Crystal & Symmetry & Theory & Refractive index at long wavelengths & Electronic permittivity & Refractive index at 589 nm & Birefringence at long wavelengths & Birefringence at 589 nm & Abbe number \\
\hline
Tl2Mg3Cl8 & C2/m & r2SCAN+rVV10 shifted to the HSE06 gap & 1.78 & 3.17 & 1.81 & 0.055 & 0.060 & 33 \\